| compound | case | functional | remark | ¹¹⁵In NMR quadrupolar coupling parameter C_Q [MHz] |
|---|---|---|---|---|
| amorphous InGaZnO4 of low density (4.75 g/cm³) | In atom (bonded to 5 O at 2.09 to 2.31 Å), defect-free, quenched sample 2 | HSE06 on r²SCAN geometries | such values missed their lab check, which had only other elements; a learned potential made the glass | -158 |